Computed values

Compound	Case	Functional	Remark	net dipole moment [D]
gaseous Cr(CO)4(PF3)	name: tetracarbonyl(trifluorophosphine)chromium	ωB97M-V without VV10//ωB97X-D3(BJ)	-	2.31
gaseous Ir(PH2)F5	-	ωB97X-D3(BJ)	spin-contaminated; a ground state's spin is unsure; a species has a lower, rearranged form	7.97